| compound | method | remark | bulk Co 2p3/2 binding energy (interior line, referenced to the Fermi level, calibrated to one measured line) [eV] |
|---|---|---|---|
| (0001) surface of cobalt with every fcc hollow occupied by one hydrogen atom | PBEsol ΔSCF on r2SCAN+rVV10 geometries | its calibration, in a metal, may not carry over | 778.35 |